{"compound": "triclinic ordered Hf0.5Zr0.5SSe", "space_group": "No. 1", "method": "N12", "remark": "doubtful: it includes the strain energy of another functional's geometry", "formation energy [eV per atom]": -1.4}
{"compound": "monoclinic Cu2Ag", "space_group": "No. 12", "method": "PET-OMat-S (machine-learned potential)", "shear modulus (Hill average) [GPa]": 34.26, "Young's modulus (Hill average) [GPa]": 93.77, "energy relative to the P63/mmc structure [meV/atom]": -106.9, "Poisson's ratio (Hill average)": 0.368, "longitudinal speed of sound in a polycrystal [km/s]": 4.179, "transverse speed of sound in a polycrystal [km/s]": 1.908}